Relaxed structures from a DFT study of S on As's site at the As core of the Frank partial of vacancy type in GaAs (F-43m)

They can include metastable forms and reference structures, such as a clean host or a free molecule. Learned potentials proposed many of the starting structures, and made any amorphous part.

The defect in the dipole's cell (As307Ga308S, charge -1), relaxed in r2SCAN:
616
Lattice="21.3215 -21.2769 -1.8854 20.0624 21.2769 1.9412 0 0 16.0337" pbc="T T T"
Ga 10.266 -3.684 -0.053
Ga 26.324 -11.051 0.047
As 26.309 -8.585 0.044
Ga 28.549 -7.594 0.023
Ga 14.821 -7.419 0.048
Ga 7.853 -6.668 0.041
As 28.51 -5.186 0.03
As 14.853 -4.992 0.041
Ga 24.014 -4.544 0.045
As 7.899 -4.205 0.028
Ga 30.555 -3.864 0.045
Ga 3.353 -2.967 0.027
As 24.097 -2.108 0.037
Ga 29.536 -1.685 0.036
Ga 26.358 -1.217 0.025
Ga 12.685 -0.85 0.049
As 3.501 -0.483 0.037
As 19.12 -18.337 0.091
Ga 21.513 -17.578 0.093
As 21.605 -15.116 0.076
Ga 23.972 -14.344 0.069
Ga 16.956 -14.105 0.078
As 23.995 -11.878 0.059
As 17.012 -11.642 0.069
Ga 19.36 -10.954 0.067
Ga 12.43 -10.419 0.076
As 19.388 -8.503 0.06
As 12.448 -7.967 0.083
Ga 21.713 -7.758 0.056
As 33.076 -7.418 0.058
Ga 35.277 -6.239 0.069
As 21.712 -5.311 0.05
Ga 17.194 -4.346 0.053
As 35.283 -3.713 0.061
Ga 37.642 -2.839 0.062
As 17.248 -1.925 0.067
Ga 19.56 -1.175 0.055
As 37.715 -0.344 0.052
As 12.729 1.455 0.777
As 9.601 9.99 1.932
Ga 27.527 -14.316 2.041
Ga 29.721 -10.59 2.023
As 29.77 -8.122 2.045
Ga 25.17 -7.769 2.05
As 25.157 -5.314 2.047
Ga 27.412 -4.371 2.035
As 4.495 -3.853 2.032
Ga 6.882 -3.201 2.04
As 27.721 -1.938 2.035
Ga 22.991 -1.248 2.045
Ga 16.081 -1.09 2.049
As 7.153 -0.705 2.037
As 34.07 -0.289 2.045
Ga 4.814 0.311 2.014
Ga 31.875 1.002 2.031
As 22.977 1.179 2.038
Ga 25.285 1.957 2.031
Ga 18.513 2.1 2.039
As 5.021 2.805 1.992
As 32.157 3.483 2.022
Ga 7.459 3.587 2.01
Ga 34.544 4.035 2.025
As 25.284 4.363 2.021
As 18.477 4.528 2.018
As 11.328 4.726 2.046
Ga 27.632 4.925 2.019
Ga 13.742 5.267 2.049
Ga 20.776 5.303 2.014
As 7.473 6.148 1.964
As 34.657 6.519 2.013
As 27.717 7.356 2.006
Ga 9.708 7.473 1.953
As 14.008 7.682 1.977
As 20.823 7.74 1.995
Ga 30.098 7.856 2.008
Ga 23.139 8.473 1.998
Ga 16.255 8.573 1.991
As 30.122 10.311 1.999
As 23.173 10.915 1.986
As 16.291 11.028 1.97
Ga 11.686 11.368 1.956
Ga 25.513 11.589 1.99
Ga 18.592 11.861 1.976
As 25.551 14.033 1.978
As 18.632 14.322 1.964
Ga 20.969 15.099 1.97
As 21.044 17.561 1.96
As 22.706 -18.404 2.098
Ga 17.95 -17.488 2.095
As 25.159 -15.148 2.071
As 18.077 -15.011 2.082
Ga 20.442 -14.279 2.081
As 20.496 -11.815 2.07
As 27.516 -11.797 2.052
As 13.552 -11.344 2.07
Ga 22.838 -11.051 2.064
Ga 15.908 -10.729 2.073
As 22.856 -8.589 2.058
As 15.93 -8.28 2.069
As 8.955 -7.586 2.053
Ga 18.277 -7.631 2.065
Ga 11.306 -6.989 2.058
Ga 31.894 -6.748 2.06
As 18.298 -5.193 2.062
As 11.324 -4.51 2.057
Ga 20.612 -4.458 2.056
Ga 13.742 -4.189 2.062
As 31.888 -4.236 2.054
Ga 34.057 -2.913 2.057
As 20.685 -2.019 2.052
As 13.724 -1.806 2.067
Ga 38.959 0.461 2.053
As 16.248 1.307 2.053
As 12.683 1.521 3.283
Ga 14.995 2.143 3.946
As 19.977 20.882 3.948
As 12.452 -7.952 4.04
Ga 28.528 -7.563 4.049
As 28.497 -5.163 4.05
Ga 3.353 -2.959 4.028
As 17.239 -1.909 4.045
Ga 29.534 -1.68 4.023
Ga 19.552 -1.166 4.042
Ga 26.361 -1.222 4.049
As 3.506 -0.476 3.999
Ga 1.171 0.402 3.995
As 30.534 0.513 4.041
Ga 35.365 0.528 4.04
As 26.388 1.158 4.045
Ga 21.844 2.02 4.04
As 8.569 2.631 4.046
As 35.625 3.057 4.034
Ga 11.026 3.352 4.042
Ga 3.787 3.653 3.98
As 28.727 4.121 4.043
As 15.052 4.539 3.986
As 21.881 4.454 4.024
Ga 31.118 4.48 4.039
Ga 24.192 5.192 4.037
Ga 17.334 5.354 4.009
As 10.863 6.864 3.999
As 31.21 6.936 4.018
Ga 33.577 7.476 4.021
As 24.257 7.62 4.002
As 17.413 7.787 3.991
Ga 12.785 8.324 3.979
Ga 26.599 8.268 3.988
Ga 19.709 8.581 4.001
As 26.634 10.7 3.988
As 12.896 10.763 3.969
As 19.737 11.031 3.983
Ga 29.01 11.234 4
Ga 15.121 11.799 3.973
Ga 22.061 11.789 3.988
As 22.111 14.245 3.977
As 15.153 14.277 3.961
Ga 24.463 14.954 3.984
Ga 17.466 15.142 3.965
As 17.507 17.611 3.955
Ga 19.875 18.405 3.959
As 19.123 -18.338 4.102
Ga 21.517 -17.581 4.104
As 21.603 -15.118 4.088
Ga 23.968 -14.347 4.078
Ga 16.956 -14.111 4.084
As 23.987 -11.88 4.071
As 17.014 -11.647 4.075
Ga 19.362 -10.956 4.075
Ga 26.311 -11.049 4.056
Ga 12.437 -10.404 4.059
As 26.302 -8.583 4.058
As 19.391 -8.505 4.068
Ga 21.717 -7.761 4.063
Ga 14.821 -7.398 4.085
As 33.07 -7.411 4.074
Ga 7.858 -6.652 4.059
Ga 35.274 -6.237 4.074
As 21.716 -5.313 4.059
As 14.847 -4.967 4.094
Ga 24.018 -4.547 4.054
Ga 17.19 -4.331 4.064
As 7.904 -4.183 4.062
Ga 30.551 -3.857 4.056
As 35.281 -3.712 4.062
Ga 37.64 -2.838 4.069
As 24.099 -2.111 4.053
Ga 12.698 -0.777 4.065
As 37.715 -0.342 4.056
Ga 8.247 0.136 4.134
As 19.544 1.266 4.072
Ga 10.269 -3.646 4.158
As 10.35 -1.222 4.785
Ga 28.606 1.831 4.8
As 7.389 6.206 5.948
Ga 9.551 7.578 5.851
As 9.541 10.061 5.942
Ga 29.684 -10.561 6.047
As 4.472 -3.851 6.039
Ga 4.675 0.351 6.025
Ga 31.934 0.883 6.042
As 22.93 1.17 6.042
Ga 25.209 1.918 6.037
Ga 18.354 2.122 6.049
As 4.967 2.833 5.999
As 32.154 3.42 6.031
Ga 7.388 3.651 6.004
Ga 34.531 4.025 6.036
As 25.319 4.347 6.025
As 18.453 4.547 6.031
Ga 13.858 5.102 6.028
Ga 27.654 5.061 6.024
Ga 20.763 5.294 6.025
As 34.657 6.511 6.027
As 27.703 7.457 6.012
As 13.995 7.555 5.955
As 20.842 7.735 5.999
Ga 30.102 7.877 6.016
Ga 16.24 8.524 5.997
Ga 23.154 8.478 6.004
As 30.131 10.327 6.007
As 23.181 10.919 5.993
As 16.281 10.992 5.975
Ga 11.677 11.376 5.959
Ga 25.525 11.578 5.998
Ga 18.584 11.848 5.985
As 25.56 14.03 5.99
As 18.627 14.312 5.971
Ga 20.966 15.098 5.977
As 21.044 17.561 5.965
As 22.705 -18.403 6.119
Ga 17.95 -17.487 6.104
As 25.147 -15.144 6.097
As 18.076 -15.01 6.092
Ga 20.442 -14.279 6.092
Ga 27.505 -14.305 6.071
As 20.496 -11.815 6.081
As 27.496 -11.789 6.074
As 13.543 -11.322 6.076
Ga 22.836 -11.05 6.076
Ga 15.908 -10.744 6.08
As 22.855 -8.588 6.07
As 15.936 -8.302 6.075
As 29.759 -8.099 6.065
Ga 25.167 -7.768 6.065
As 8.975 -7.585 6.059
Ga 18.277 -7.632 6.071
Ga 11.359 -7.101 6.068
Ga 31.889 -6.732 6.071
As 25.157 -5.313 6.06
As 18.294 -5.195 6.066
As 11.409 -4.671 6.066
Ga 20.608 -4.461 6.062
Ga 27.409 -4.361 6.059
As 31.884 -4.221 6.068
Ga 13.739 -4.008 6.077
Ga 6.838 -3.166 6.056
Ga 34.072 -2.926 6.067
As 20.654 -2.024 6.057
As 27.739 -1.932 6.052
As 13.844 -1.558 6.089
Ga 22.966 -1.258 6.052
Ga 16.191 -1.02 6.056
As 6.929 -0.636 6.069
As 34.13 -0.317 6.054
Ga 38.967 0.459 6.062
As 16.017 1.384 6.068
As 12.074 3.439 6.272
As 10.378 -1.192 7.314
Ga 28.605 1.835 7.273
Ga 8.338 0.225 7.941
As 10.673 6.942 7.879
As 7.916 -4.177 8.039
Ga 10.277 -3.621 7.965
Ga 3.357 -2.953 8.044
Ga 26.358 -1.215 8.044
Ga 1.168 0.402 8.036
As 30.531 0.517 8.041
As 26.388 1.165 8.033
As 19.544 1.266 8.025
Ga 21.844 2.021 8.042
As 8.592 2.838 8.023
As 35.626 3.054 8.041
Ga 3.785 3.658 8.007
As 28.726 4.129 8.011
Ga 10.713 4.427 8.049
As 21.885 4.455 8.029
Ga 31.119 4.482 8.019
Ga 24.195 5.193 8.011
As 31.21 6.937 8.019
Ga 33.574 7.49 8.025
As 24.259 7.622 8.014
As 17.447 7.79 7.991
Ga 12.829 8.222 7.95
Ga 26.601 8.268 8.034
Ga 19.736 8.588 7.998
As 12.872 10.69 7.955
As 26.635 10.701 8.013
As 19.747 11.036 7.988
Ga 29.008 11.237 8.01
Ga 15.106 11.769 7.97
Ga 22.069 11.793 7.995
As 22.111 14.248 7.984
As 15.143 14.259 7.964
Ga 24.459 14.956 7.987
Ga 17.462 15.135 7.971
As 17.507 17.608 7.961
Ga 19.88 18.407 7.967
As 20.001 20.885 7.956
As 19.118 -18.339 8.112
Ga 21.509 -17.578 8.117
As 21.6 -15.116 8.102
Ga 23.963 -14.341 8.102
Ga 16.959 -14.108 8.096
As 23.982 -11.876 8.087
As 17.016 -11.645 8.087
Ga 19.363 -10.954 8.084
Ga 26.304 -11.046 8.082
Ga 12.432 -10.412 8.09
As 26.299 -8.581 8.075
As 19.392 -8.503 8.076
As 12.45 -7.958 8.096
Ga 21.716 -7.759 8.074
Ga 28.526 -7.564 8.076
Ga 14.818 -7.397 8.064
As 33.072 -7.426 8.07
Ga 7.865 -6.647 8.055
Ga 35.276 -6.246 8.081
As 21.715 -5.311 8.066
As 28.496 -5.163 8.07
As 14.847 -4.963 8.052
Ga 24.016 -4.545 8.064
Ga 17.19 -4.324 8.066
Ga 30.548 -3.853 8.074
As 35.282 -3.718 8.076
Ga 37.64 -2.842 8.078
As 24.098 -2.108 8.055
As 17.233 -1.902 8.078
Ga 29.532 -1.676 8.061
Ga 19.548 -1.165 8.069
Ga 12.694 -0.586 8.062
As 3.506 -0.468 8.054
As 37.715 -0.346 8.068
Ga 35.365 0.526 8.065
As 15.087 4.538 8.075
Ga 17.362 5.36 8.061
Ga 14.94 2.137 8.182
As 12.582 1.755 8.818
Ga 9.498 7.591 9.872
As 9.532 10.058 9.94
As 4.507 -3.838 10.045
Ga 6.896 -3.172 10.04
As 13.698 -1.727 10.045
As 7.183 -0.658 10.021
Ga 4.822 0.32 10.034
Ga 31.875 1.003 10.049
As 22.975 1.183 10.048
Ga 25.282 1.96 10.046
As 4.993 2.819 10.029
As 32.157 3.483 10.039
Ga 7.404 3.623 10.023
Ga 34.545 4.034 10.042
As 25.281 4.366 10.035
Ga 27.631 4.926 10.035
Ga 20.794 5.306 10.041
As 7.38 6.192 9.983
As 34.659 6.518 10.03
As 27.718 7.359 10.023
As 14.091 7.681 9.955
As 20.839 7.745 10.014
Ga 30.099 7.858 10.025
Ga 23.152 8.48 10.017
Ga 16.335 8.597 9.986
As 30.125 10.313 10.014
As 23.184 10.923 10.002
As 16.306 11.039 9.979
Ga 11.685 11.358 9.951
Ga 25.523 11.6 10.007
Ga 18.609 11.871 9.989
As 25.563 14.048 9.994
As 18.638 14.329 9.979
Ga 20.976 15.108 9.986
As 21.048 17.568 9.977
As 22.703 -18.405 10.124
Ga 17.947 -17.489 10.114
As 25.156 -15.15 10.109
As 18.075 -15.013 10.102
Ga 20.44 -14.28 10.105
Ga 27.517 -14.309 10.11
As 20.493 -11.816 10.092
As 27.503 -11.798 10.09
As 13.553 -11.343 10.083
Ga 22.833 -11.049 10.092
Ga 15.908 -10.727 10.085
Ga 29.712 -10.608 10.092
As 22.852 -8.588 10.081
As 15.931 -8.278 10.076
As 29.771 -8.136 10.076
Ga 25.163 -7.767 10.08
As 8.96 -7.581 10.064
Ga 18.277 -7.627 10.077
Ga 11.31 -6.979 10.069
Ga 31.894 -6.754 10.076
As 25.153 -5.312 10.071
As 18.297 -5.188 10.07
As 11.326 -4.497 10.063
Ga 20.611 -4.455 10.069
Ga 27.403 -4.357 10.073
As 31.889 -4.242 10.071
Ga 13.733 -4.125 10.057
Ga 34.057 -2.916 10.073
As 20.681 -2.016 10.061
As 27.716 -1.928 10.064
Ga 22.988 -1.246 10.06
Ga 16.072 -1.071 10.072
As 34.069 -0.29 10.061
Ga 38.957 0.46 10.07
As 16.242 1.323 10.062
Ga 18.51 2.102 10.056
As 18.499 4.531 10.053
Ga 13.971 5.287 10.098
As 11.555 4.787 10.49
As 12.767 1.457 11.37
As 10.851 6.877 11.745
Ga 12.891 8.291 11.939
As 12.452 -7.956 12.049
Ga 3.354 -2.963 12.041
Ga 29.535 -1.683 12.038
As 3.504 -0.48 12.01
Ga 1.169 0.401 12.011
Ga 15.042 2.12 12.003
As 8.6 2.59 12.048
Ga 3.782 3.65 12.023
As 21.893 4.454 12.049
As 31.211 6.936 12.035
Ga 33.578 7.476 12.036
As 24.26 7.623 12.023
As 17.428 7.789 12.012
Ga 26.602 8.271 12.007
Ga 19.725 8.586 12.018
As 12.887 10.732 11.961
As 26.637 10.704 12.004
As 19.743 11.036 11.999
Ga 29.014 11.238 12.014
Ga 15.126 11.781 11.983
Ga 22.068 11.795 12.004
As 15.149 14.263 11.973
As 22.119 14.253 11.992
Ga 24.472 14.964 11.999
Ga 17.466 15.136 11.981
As 17.505 17.606 11.97
Ga 19.873 18.403 11.976
As 19.974 20.88 11.965
As 19.12 -18.339 12.121
Ga 21.513 -17.582 12.127
As 21.606 -15.119 12.111
Ga 23.973 -14.348 12.115
Ga 16.953 -14.111 12.101
As 23.988 -11.88 12.097
As 17.01 -11.647 12.089
Ga 26.313 -11.052 12.097
Ga 19.358 -10.954 12.093
Ga 12.438 -10.407 12.071
As 26.303 -8.585 12.083
As 19.387 -8.503 12.083
Ga 21.711 -7.758 12.082
Ga 28.534 -7.576 12.079
Ga 14.82 -7.395 12.084
As 33.076 -7.435 12.073
Ga 7.854 -6.663 12.068
Ga 35.276 -6.246 12.086
As 21.711 -5.311 12.075
As 28.502 -5.173 12.073
As 14.846 -4.962 12.076
Ga 24.012 -4.543 12.073
Ga 17.192 -4.334 12.075
As 7.898 -4.195 12.062
Ga 30.553 -3.861 12.075
As 35.283 -3.718 12.074
Ga 37.64 -2.84 12.085
As 24.094 -2.107 12.069
As 17.242 -1.913 12.054
Ga 19.556 -1.169 12.057
Ga 26.354 -1.216 12.07
Ga 12.687 -0.83 12.112
As 37.713 -0.344 12.073
Ga 8.256 0.089 12.15
As 30.534 0.51 12.058
Ga 35.363 0.526 12.057
As 26.386 1.164 12.062
As 19.554 1.262 12.082
Ga 21.852 2.021 12.055
Ga 11.083 3.054 12.131
As 35.623 3.055 12.051
As 28.727 4.12 12.058
As 15.102 4.514 12.086
Ga 31.118 4.48 12.055
Ga 24.202 5.194 12.058
Ga 17.385 5.356 12.06
Ga 10.267 -3.683 12.171
As 10.345 -1.269 12.815
Ga 28.606 1.83 12.816
As 9.626 9.884 13.898
Ga 29.774 -10.682 14.047
Ga 4.668 0.327 14.04
As 4.999 2.806 14.019
As 32.153 3.419 14.048
Ga 7.446 3.575 14.033
As 25.325 4.348 14.045
Ga 27.659 5.06 14.041
As 7.433 6.126 13.974
As 34.654 6.511 14.044
Ga 9.684 7.308 13.99
As 27.704 7.456 14.03
As 13.973 7.605 14
As 20.835 7.735 14.025
Ga 30.102 7.877 14.032
Ga 16.241 8.534 14.006
Ga 23.15 8.477 14.025
As 30.131 10.327 14.023
As 23.177 10.917 14.011
As 16.279 10.999 13.995
Ga 11.686 11.34 13.969
Ga 25.522 11.573 14.014
Ga 18.585 11.848 13.999
As 25.556 14.025 14.006
As 18.627 14.313 13.988
Ga 20.966 15.096 13.992
As 21.044 17.559 13.98
As 22.716 -18.406 14.131
Ga 17.946 -17.487 14.121
As 25.184 -15.155 14.111
As 18.073 -15.009 14.108
Ga 20.437 -14.278 14.109
Ga 27.569 -14.341 14.119
As 20.492 -11.814 14.098
As 27.535 -11.822 14.083
As 13.54 -11.323 14.092
Ga 22.832 -11.047 14.096
Ga 15.905 -10.743 14.092
As 22.852 -8.586 14.086
As 15.931 -8.301 14.081
As 29.794 -8.188 14.053
Ga 25.165 -7.764 14.082
As 8.968 -7.594 14.074
Ga 18.274 -7.636 14.087
Ga 11.357 -7.127 14.082
Ga 31.896 -6.765 14.078
As 25.155 -5.309 14.076
As 18.293 -5.2 14.08
As 11.411 -4.705 14.077
Ga 20.605 -4.463 14.079
Ga 27.409 -4.36 14.072
As 31.892 -4.246 14.076
Ga 13.752 -4.073 14.082
As 4.457 -3.875 14.054
Ga 6.824 -3.218 14.06
Ga 34.072 -2.935 14.081
As 20.656 -2.028 14.072
As 27.736 -1.931 14.066
As 13.869 -1.637 14.092
Ga 22.966 -1.258 14.069
Ga 16.209 -1.057 14.082
As 6.904 -0.705 14.054
As 34.129 -0.322 14.07
Ga 38.966 0.458 14.078
Ga 31.934 0.881 14.059
As 22.934 1.17 14.059
As 16.065 1.349 14.093
Ga 25.211 1.921 14.056
Ga 18.394 2.11 14.071
S 11.752 4.045 14.11
Ga 34.529 4.025 14.053
As 18.476 4.536 14.072
Ga 13.885 5.162 14.084
Ga 20.782 5.294 14.053
As 10.342 -1.267 15.337
Ga 28.606 1.832 15.29
Ga 8.245 0.093 15.966
Ga 1.169 0.401 16.05
As 8.598 2.585 16.025
Ga 3.805 3.645 16.024
As 28.727 4.126 16.029
Ga 31.119 4.481 16.036
Ga 24.202 5.192 16.032
As 10.928 6.814 15.979
As 31.209 6.937 16.036
Ga 33.572 7.49 16.041
As 24.255 7.619 16.033
As 17.401 7.783 16.021
Ga 12.794 8.338 16.004
Ga 19.702 8.575 16.019
As 26.63 10.696 16.03
As 12.9 10.771 15.981
As 19.73 11.025 16.007
Ga 29.004 11.231 16.026
Ga 15.125 11.807 15.995
Ga 22.054 11.78 16.012
As 22.099 14.235 16.001
As 15.155 14.284 15.982
Ga 24.447 14.937 16.004
Ga 17.47 15.147 15.99
As 17.512 17.616 15.978
Ga 19.883 18.409 15.984
As 20.001 20.885 15.973
As 30.531 0.511 16.057
Ga 35.364 0.525 16.081
As 26.388 1.163 16.05
As 19.559 1.256 16.052
Ga 21.855 2.017 16.064
As 35.623 3.053 16.057
As 15.017 4.53 16.121
As 21.895 4.451 16.053
Ga 17.319 5.351 16.062
Ga 26.598 8.265 16.051
Ga 15.022 2.133 16.178
Ga 11.062 3.214 16.213
